DFT results

We ran HISS on C on O's site next to Sn on Hf's site in monoclinic HfO2 (P21/c) (on the O site with 3 Hf neighbours at a mean 2.08 Å, net spin 1 μB at charge +3 and 0 μB at charge +2) (remark: it has rearranged away from the named sites; one charge is never the lowest (negative U); such barriers missed their lab check, and real ones can be far lower) and found that its height of the crossing point above the initial-state minimum in the configuration coordinate diagram, electron capture at q = +3 is 1.01 eV and its Marcus barrier for electron capture in charge state +3 is 1.12 eV.
We ran HSE06 on the scandium-vacancy pair (Sc$_{Si}$–v$_{C}$) in 4H-silicon carbide (hexagonal C site plus cubic (k) Si site, M(q = 0) = 1 μ_B, M(q = -1) = 0 μ_B) (remark: the spin is unsure; such barriers missed their lab check, and real ones can be far lower) and found that its height of the crossing point above the initial-state minimum in the configuration coordinate diagram, electron capture at q = 0 is 0.39 eV, its Marcus barrier for electron capture in charge state 0 is 0.28 eV, its classical activation energy for hole capture at charge -1, from the CC diagram is 1.65 eV and its Marcus barrier for valence-band hole capture by the -1 charge state is 1.52 eV.
We ran DD-r2SCAN on the nitrogen-fluorine pair (N$_{O}$–F$_{i}$) in low quartz (silica) (total spin moment of 1 μB in the -1 charge state and 0 μB in the -2 charge state) (remark: it has rearranged away from the named sites; the pair isn't bound at some charges; one vibration describes it poorly; such barriers missed their lab check, and real ones can be far lower) and found that its height of the crossing point above the initial-state minimum in the configuration coordinate diagram, electron capture at q = -1 is 0.87 eV and its Marcus barrier for electron capture in charge state -1 is 0.40 eV.
We ran HISS on Ca on Ga's site next to P on N's site in wurtzite GaN (P63mc) (net spin 1 μB at charge +2 and 0 μB at charge +1, in a metastable form at charge +2) (remark: it has rearranged away from the named sites; one charge is never the lowest (negative U); such barriers missed their lab check, and real ones can be far lower) and found that its classical activation energy for hole capture at charge +1, from the CC diagram is 0.06 eV and its Marcus barrier for valence-band hole capture by the +1 charge state is 0.06 eV.
We ran DD-r2SCAN on magnesium replacing titanium in rutile titanium dioxide (P4$_{2}$/mnm) (total spin moment of 1 μB in the -1 charge state and 0 μB in the -2 charge state) (remark: one charge is never the lowest (negative U); depends on the cell's size; such barriers missed their lab check, and real ones can be far lower) and found that its height of the crossing point above the initial-state minimum in the configuration coordinate diagram, electron capture at q = -1 is 0.58 eV.
We ran DD-r2SCAN on the boron-platinum pair (B$_{Si}$–Pt$_{Si}$) in diamond cubic silicon (total spin moment of 1 μB in the 0 charge state and 0 μB in the -1 charge state) (remark: from an extrapolated curve; such barriers missed their lab check, and real ones can be far lower) and found that its height of the crossing point above the initial-state minimum in the configuration coordinate diagram, electron capture at q = 0 is 0.28 eV and its classical activation energy for hole capture at charge -1, from the CC diagram is 2.11 eV.